Relaxed structures from a DFT study of the etch step (*N)2SiF2 + HF(g) + H2O(g) → (*N)SiF3 + *NH + H2O(g) (HF breaking the Si-N back bond, with H2O as the proton's relay; once the site has reacted with 1 HF) on amorphous Si3N4 with 4.3 NH2 and 4.3 NH per nm²

They can include metastable forms, forms that only their symmetry keeps from distorting, and reference structures, such as a clean host or a free molecule. Many lattices were held, and may come from another functional. Learned potentials proposed many of the starting structures, and made any amorphous part.

A slab (3 F, 30 H, 45 N, 1 O and 31 Si atoms), relaxed in r2SCAN+rVV10 with the first 39 atoms held:
110
Lattice="10.7284 0 0 0.5929 10.8538 0 0 0 25" pbc="T T F"
H 2.188 4.547 6
H 5.754 2.33 6.18
H 10.494 4.261 6.169
H 3.997 7.335 6.398
H 6.981 8.052 6.418
H 3.483 2.948 6.589
H 6.258 10.457 6.727
H 5.228 4.859 6.786
Si 1.007 4.577 6.898
H 1.956 8.568 7.009
H 10.335 1.802 7.179
N 3.734 6.919 7.282
Si 5.192 1.868 7.478
N 3.711 2.662 7.536
N 8.811 6.255 7.483
H 2.967 10.382 7.474
N 5.474 0.144 7.553
H 8.732 0.884 7.606
H 11.187 8.916 7.608
N 0.959 6.191 7.706
Si 7.428 7.49 7.714
N 8.138 0.096 7.828
Si 4.791 5.75 7.882
Si 2.231 7.385 7.867
N 10.335 8.554 8.019
N 1.193 3.546 8.275
Si 10.277 6.88 8.401
N 3.258 10.443 8.433
Si 10.619 2.415 8.501
N 6.178 6.616 8.522
Si 6.697 0.455 8.707
N 6.376 2.136 8.839
Si 2.889 3.427 8.774
Si 9.291 9.658 8.783
Si 8.696 4.95 8.914
N 7.897 8.588 8.904
N 9.094 3.269 8.985
N 3.942 4.813 9.137
N 2.371 7.853 9.543
Si 2.267 0.791 9.616
N 0.548 1.141 9.552
Si 3.491 9.258 9.631
Si 7.485 3.035 9.836
N 9.814 5.966 9.783
N 7.276 4.744 9.89
N 3.045 2.276 10.022
N 4.987 8.63 9.997
Si 6.643 8.928 10.04
Si 6.454 6.221 10.223
N 7.111 10.538 10.338
N 9.652 10.549 10.305
Si 3.974 5.115 10.812
N 3.439 10.562 10.801
Si 10.548 0.249 10.883
H 0.284 3.691 11.051
Si 1.979 7.098 11.141
N 7.045 7.618 11.103
N 5.049 6.295 11.25
N 2.393 5.385 11.42
N 7.74 2.432 11.46
Si 10.016 5.746 11.455
Si 8.436 10.343 11.503
Si 3.696 2.452 11.613
N 4.689 3.786 11.553
Si 4.726 7.956 11.627
N 0.98 9.665 11.582
N 10.287 4.04 11.673
N 0.391 7.041 11.771
N 3.054 8.034 12.15
N 4.755 1.254 12.211
N 10.537 1.373 12.236
Si 9.363 2.685 12.214
N 8.981 8.881 12.339
Si 4.387 10.703 12.26
H 5.165 4.014 12.423
Si 10.648 8.574 12.43
N 8.698 6.029 12.484
Si 6.432 1.756 12.564
Si 7.937 7.535 12.551
N 5.277 9.289 12.598
N 2.346 2.786 12.704
Si 2.143 9.4 12.843
N 7.4 0.386 12.905
Si 2.24 4.496 12.911
Si 1.317 1.472 13.226
N 2.347 0.028 13.287
H 8.565 5.498 13.35
H 5.801 9.105 13.455
H 7.864 10.645 13.714
F 1.009 4.894 13.842
N 6.177 2.819 13.87
F 3.442 4.942 13.874
N 0.861 8.869 13.867
N 9.065 2.899 13.974
N 7.091 7.715 14.048
H 6.727 3.61 14.201
H 8.466 2.14 14.304
H 9.993 2.746 14.444
H 5.293 2.761 14.353
H 8.603 3.827 14.369
H 6.62 6.867 14.358
H 0.881 8.269 14.68
N 0.778 1.865 14.827
H 7.763 7.933 14.781
F 7.907 4.897 14.86
H 10.591 6.191 15.01
H 0.408 1.059 15.324
H 1.494 2.285 15.411
H 9.125 6.056 15.377
O 9.872 6.69 15.412

A slab (2 F, 27 H, 45 N and 31 Si atoms), relaxed in r2SCAN+rVV10 with the first 39 atoms held:
105
Lattice="10.7284 0 0 0.5929 10.8538 0 0 0 25" pbc="T T F"
H 2.188 4.547 6
H 5.754 2.33 6.18
H 10.494 4.261 6.169
H 3.997 7.335 6.398
H 6.981 8.052 6.418
H 3.483 2.948 6.589
H 6.258 10.457 6.727
H 5.228 4.859 6.786
Si 1.007 4.577 6.898
H 1.956 8.568 7.009
H 10.335 1.802 7.179
N 3.734 6.919 7.282
Si 5.192 1.868 7.478
N 3.711 2.662 7.536
N 8.811 6.255 7.483
H 2.967 10.382 7.474
N 5.474 0.144 7.553
H 8.732 0.884 7.606
H 11.187 8.916 7.608
N 0.959 6.191 7.706
Si 7.428 7.49 7.714
N 8.138 0.096 7.828
Si 4.791 5.75 7.882
Si 2.231 7.385 7.867
N 10.335 8.554 8.019
N 1.193 3.546 8.275
Si 10.277 6.88 8.401
N 3.258 10.443 8.433
Si 10.619 2.415 8.501
N 6.178 6.616 8.522
Si 6.697 0.455 8.707
N 6.376 2.136 8.839
Si 2.889 3.427 8.774
Si 9.291 9.658 8.783
Si 8.696 4.95 8.914
N 7.897 8.588 8.904
N 9.094 3.269 8.985
N 3.942 4.813 9.137
N 2.371 7.853 9.543
Si 2.257 0.789 9.62
N 0.538 1.143 9.561
Si 3.497 9.258 9.629
Si 7.488 3.028 9.843
N 9.809 5.972 9.778
N 7.28 4.742 9.9
N 3.039 2.274 10.022
N 4.992 8.623 10.003
Si 6.65 8.919 10.048
Si 6.454 6.215 10.219
N 7.111 10.531 10.345
N 9.65 10.525 10.316
Si 3.976 5.115 10.813
N 3.434 10.557 10.801
Si 10.528 0.274 10.906
H 0.237 3.684 10.938
Si 1.987 7.096 11.131
N 7.076 7.596 11.1
N 5.054 6.298 11.258
N 7.735 2.412 11.45
N 2.397 5.388 11.416
Si 10.049 5.74 11.442
N 4.688 3.782 11.546
Si 8.434 10.33 11.515
Si 3.685 2.453 11.617
N 10.308 4.04 11.626
Si 4.711 7.959 11.628
N 0.966 9.694 11.616
N 0.397 7.055 11.732
N 3.048 8.037 12.149
N 4.749 1.256 12.214
N 10.509 1.392 12.258
Si 9.352 2.737 12.266
Si 4.372 10.71 12.264
H 5.171 4.008 12.41
Si 10.656 8.566 12.422
N 8.98 8.863 12.379
Si 6.438 1.742 12.546
N 8.783 6.039 12.55
Si 7.948 7.506 12.555
N 5.27 9.291 12.596
N 2.34 2.787 12.708
N 7.389 0.371 12.908
Si 2.216 4.497 12.908
Si 2.139 9.406 12.852
Si 1.282 1.491 13.246
H 8.593 5.3 13.223
N 2.339 0.035 13.296
H 5.805 9.143 13.446
H 7.904 10.667 13.746
F 0.997 4.955 13.816
N 6.186 2.818 13.851
N 8.99 3.264 13.873
F 3.433 4.94 13.868
N 0.878 8.794 13.877
N 7.03 7.639 14.025
H 6.848 3.526 14.131
H 6.334 6.92 14.201
H 5.292 2.874 14.312
H 9.866 3.477 14.349
H 8.513 2.576 14.445
H 1.018 8.057 14.556
N 0.766 1.907 14.831
H 7.608 7.728 14.852
H 10.785 1.296 15.221
H 1.52 1.999 15.501

A slab (3 F, 30 H, 45 N, 1 O and 31 Si atoms), relaxed in r2SCAN+rVV10 with the first 39 atoms held:
110
Lattice="10.7284 0 0 0.5929 10.8538 0 0 0 25" pbc="T T F"
H 2.188 4.547 6
H 5.754 2.33 6.18
H 10.494 4.261 6.169
H 3.997 7.335 6.398
H 6.981 8.052 6.418
H 3.483 2.948 6.589
H 6.258 10.457 6.727
H 5.228 4.859 6.786
Si 1.007 4.577 6.898
H 1.956 8.568 7.009
H 10.335 1.802 7.179
N 3.734 6.919 7.282
Si 5.192 1.868 7.478
N 3.711 2.662 7.536
N 8.811 6.255 7.483
H 2.967 10.382 7.474
N 5.474 0.144 7.553
H 8.732 0.884 7.606
H 11.187 8.916 7.608
N 0.959 6.191 7.706
Si 7.428 7.49 7.714
N 8.138 0.096 7.828
Si 4.791 5.75 7.882
Si 2.231 7.385 7.867
N 10.335 8.554 8.019
N 1.193 3.546 8.275
Si 10.277 6.88 8.401
N 3.258 10.443 8.433
Si 10.619 2.415 8.501
N 6.178 6.616 8.522
Si 6.697 0.455 8.707
N 6.376 2.136 8.839
Si 2.889 3.427 8.774
Si 9.291 9.658 8.783
Si 8.696 4.95 8.914
N 7.897 8.588 8.904
N 9.094 3.269 8.985
N 3.942 4.813 9.137
N 2.371 7.853 9.543
Si 2.262 0.791 9.615
N 0.544 1.144 9.558
Si 3.493 9.256 9.633
Si 7.481 3.039 9.837
N 9.811 5.966 9.783
N 7.276 4.746 9.889
N 3.043 2.277 10.021
N 4.99 8.637 10.017
Si 6.649 8.924 10.047
Si 6.457 6.223 10.222
N 7.114 10.537 10.342
N 9.652 10.541 10.306
Si 3.979 5.111 10.812
N 3.425 10.559 10.801
Si 10.54 0.255 10.891
H 0.257 3.684 11.021
Si 1.987 7.089 11.137
N 7.06 7.61 11.101
N 5.052 6.292 11.246
N 2.398 5.377 11.42
N 7.721 2.45 11.466
Si 10.019 5.744 11.456
Si 8.437 10.332 11.508
Si 3.691 2.451 11.611
N 4.698 3.781 11.56
Si 4.732 7.949 11.639
N 0.971 9.676 11.602
N 10.277 4.037 11.661
N 0.395 7.041 11.747
N 4.747 1.244 12.188
N 10.521 1.378 12.246
Si 9.348 2.692 12.224
N 3.056 8.027 12.152
Si 4.375 10.699 12.254
H 5.145 4.054 12.429
Si 10.648 8.562 12.42
N 8.979 8.877 12.353
N 8.733 6.045 12.519
Si 6.422 1.736 12.554
Si 7.93 7.531 12.571
N 5.286 9.292 12.603
N 2.345 2.778 12.706
Si 2.14 9.389 12.845
N 7.402 0.384 12.89
Si 2.226 4.491 12.914
Si 1.304 1.471 13.233
N 2.342 0.019 13.293
H 8.544 5.477 13.349
H 5.619 9.088 13.54
F 0.997 4.913 13.825
H 8.026 10.754 13.778
F 3.438 4.921 13.875
N 0.869 8.808 13.871
N 6.143 2.702 13.955
N 9.065 2.971 13.974
N 7.06 7.59 14.053
H 5.169 2.775 14.222
H 6.633 3.574 14.209
H 8.475 3.854 14.321
H 8.622 2.158 14.424
H 10.008 2.993 14.411
H 7.016 6.678 14.514
H 0.983 8.102 14.586
F 7.645 4.84 14.735
H 7.395 8.273 14.722
N 0.773 1.881 14.826
H 0.239 1.145 15.279
H 6.89 1.642 15.304
H 1.523 2.156 15.45
O 7.539 1.056 15.766
H 7.514 1.323 16.69

A slab (3 F, 30 H, 45 N, 1 O and 31 Si atoms), relaxed in r2SCAN+rVV10 with the first 39 atoms held:
110
Lattice="10.7284 0 0 0.5929 10.8538 0 0 0 25" pbc="T T F"
H 2.188 4.547 6
H 5.754 2.33 6.18
H 10.494 4.261 6.169
H 3.997 7.335 6.398
H 6.981 8.052 6.418
H 3.483 2.948 6.589
H 6.258 10.457 6.727
H 5.228 4.859 6.786
Si 1.007 4.577 6.898
H 1.956 8.568 7.009
H 10.335 1.802 7.179
N 3.734 6.919 7.282
Si 5.192 1.868 7.478
N 3.711 2.662 7.536
N 8.811 6.255 7.483
H 2.967 10.382 7.474
N 5.474 0.144 7.553
H 8.732 0.884 7.606
H 11.187 8.916 7.608
N 0.959 6.191 7.706
Si 7.428 7.49 7.714
N 8.138 0.096 7.828
Si 4.791 5.75 7.882
Si 2.231 7.385 7.867
N 10.335 8.554 8.019
N 1.193 3.546 8.275
Si 10.277 6.88 8.401
N 3.258 10.443 8.433
Si 10.619 2.415 8.501
N 6.178 6.616 8.522
Si 6.697 0.455 8.707
N 6.376 2.136 8.839
Si 2.889 3.427 8.774
Si 9.291 9.658 8.783
Si 8.696 4.95 8.914
N 7.897 8.588 8.904
N 9.094 3.269 8.985
N 3.942 4.813 9.137
N 2.371 7.853 9.543
Si 2.262 0.792 9.615
N 0.543 1.141 9.553
Si 3.494 9.257 9.634
Si 7.483 3.036 9.834
N 9.807 5.97 9.785
N 7.276 4.744 9.89
N 3.042 2.275 10.021
N 4.992 8.64 10.023
Si 6.653 8.919 10.049
Si 6.455 6.219 10.222
N 7.112 10.535 10.342
N 9.65 10.541 10.309
Si 3.976 5.114 10.813
N 3.427 10.561 10.802
Si 10.541 0.254 10.888
H 0.278 3.694 11.028
Si 1.984 7.092 11.139
N 7.072 7.602 11.096
N 5.049 6.297 11.245
N 2.394 5.383 11.418
N 7.736 2.435 11.454
Si 10.019 5.747 11.455
Si 8.433 10.342 11.509
Si 3.692 2.454 11.612
N 4.69 3.784 11.551
Si 4.726 7.95 11.642
N 0.969 9.675 11.6
N 10.283 4.04 11.656
N 0.391 7.046 11.75
N 4.751 1.251 12.204
N 10.528 1.377 12.24
Si 9.358 2.69 12.204
N 3.053 8.031 12.155
Si 4.377 10.705 12.257
H 5.16 4.01 12.425
Si 10.641 8.567 12.421
N 8.969 8.883 12.363
N 8.728 6.036 12.525
Si 6.429 1.761 12.561
Si 7.926 7.526 12.572
N 5.29 9.292 12.608
N 2.342 2.785 12.702
Si 2.136 9.393 12.845
N 7.407 0.4 12.902
Si 2.229 4.497 12.914
Si 1.31 1.477 13.233
N 2.34 0.021 13.294
H 8.652 5.531 13.41
H 5.563 9.077 13.561
H 7.907 10.686 13.734
F 0.993 4.91 13.822
N 6.162 2.826 13.857
F 3.432 4.937 13.876
N 0.863 8.817 13.872
N 9.066 2.95 13.956
N 7.054 7.567 14.054
H 6.709 3.614 14.205
H 8.601 3.86 14.303
H 8.482 2.214 14.359
H 5.287 2.745 14.354
H 9.993 2.841 14.435
H 7.049 6.661 14.53
H 0.976 8.114 14.591
H 7.359 8.268 14.717
N 0.766 1.901 14.817
F 7.794 4.903 14.912
H 0.308 1.155 15.332
H 1.467 2.317 15.418
H 8.101 3.87 16.257
O 8.399 3.066 16.735
H 8.084 3.173 17.635

A slab (2 F, 27 H, 45 N and 31 Si atoms), relaxed in r2SCAN+rVV10 with the first 39 atoms held:
105
Lattice="10.7284 0 0 0.5929 10.8538 0 0 0 25" pbc="T T F"
H 2.188 4.547 6
H 5.754 2.33 6.18
H 10.494 4.261 6.169
H 3.997 7.335 6.398
H 6.981 8.052 6.418
H 3.483 2.948 6.589
H 6.258 10.457 6.727
H 5.228 4.859 6.786
Si 1.007 4.577 6.898
H 1.956 8.568 7.009
H 10.335 1.802 7.179
N 3.734 6.919 7.282
Si 5.192 1.868 7.478
N 3.711 2.662 7.536
N 8.811 6.255 7.483
H 2.967 10.382 7.474
N 5.474 0.144 7.553
H 8.732 0.884 7.606
H 11.187 8.916 7.608
N 0.959 6.191 7.706
Si 7.428 7.49 7.714
N 8.138 0.096 7.828
Si 4.791 5.75 7.882
Si 2.231 7.385 7.867
N 10.335 8.554 8.019
N 1.193 3.546 8.275
Si 10.277 6.88 8.401
N 3.258 10.443 8.433
Si 10.619 2.415 8.501
N 6.178 6.616 8.522
Si 6.697 0.455 8.707
N 6.376 2.136 8.839
Si 2.889 3.427 8.774
Si 9.291 9.658 8.783
Si 8.696 4.95 8.914
N 7.897 8.588 8.904
N 9.094 3.269 8.985
N 3.942 4.813 9.137
N 2.371 7.853 9.543
Si 2.258 0.79 9.62
N 0.539 1.144 9.56
Si 3.496 9.258 9.629
Si 7.488 3.028 9.843
N 9.808 5.973 9.779
N 7.28 4.742 9.9
N 3.04 2.274 10.022
N 4.991 8.624 10.003
Si 6.65 8.92 10.048
Si 6.454 6.215 10.219
N 7.111 10.532 10.346
N 9.651 10.528 10.315
Si 3.977 5.114 10.813
N 3.434 10.557 10.801
Si 10.53 0.274 10.905
H 0.239 3.687 10.94
Si 1.989 7.094 11.132
N 7.072 7.597 11.101
N 5.053 6.297 11.258
N 7.736 2.411 11.45
N 2.398 5.387 11.417
Si 10.049 5.74 11.443
N 4.689 3.782 11.547
Si 8.436 10.331 11.514
Si 3.686 2.453 11.616
N 10.308 4.041 11.627
Si 4.713 7.959 11.627
N 0.968 9.693 11.614
N 0.399 7.053 11.734
N 3.05 8.036 12.149
N 4.75 1.255 12.213
N 10.511 1.392 12.255
Si 9.353 2.735 12.265
Si 4.373 10.71 12.264
H 5.175 4.005 12.41
Si 10.657 8.565 12.42
N 8.983 8.862 12.374
Si 6.439 1.74 12.547
N 8.783 6.041 12.552
Si 7.948 7.508 12.554
N 5.269 9.291 12.597
N 2.342 2.785 12.71
N 7.39 0.369 12.909
Si 2.219 4.495 12.909
Si 2.14 9.404 12.851
Si 1.283 1.488 13.245
H 8.595 5.305 13.229
N 2.339 0.033 13.296
H 5.824 9.155 13.437
H 7.905 10.662 13.746
F 1 4.951 13.819
N 6.186 2.817 13.851
N 8.991 3.255 13.875
F 3.435 4.939 13.868
N 0.878 8.794 13.876
N 7.032 7.65 14.024
H 6.853 3.516 14.139
H 6.302 6.964 14.184
H 5.295 2.868 14.319
H 8.514 2.559 14.438
H 9.869 3.457 14.352
H 1.019 8.056 14.554
N 0.758 1.899 14.829
H 7.612 7.693 14.854
H 10.776 1.283 15.207
H 1.506 1.98 15.507
